Computed values

Compound	Space group	Functional	ion-clamped dielectric constant (r²SCAN)
Zr₂TiO₆ (zirconium titanium oxide)	P4₂/mnm, No. 136	r²SCAN	5.34
Ca2SnTe3	I4/mmm	r²SCAN	13.99
BaYCuS₃ (barium yttrium copper sulfide)	Cmcm, No. 63	r²SCAN	6.03
PbGa₈Ti₇O₂₈ (lead gallium titanium oxide)	P1, No. 1	r²SCAN	3.91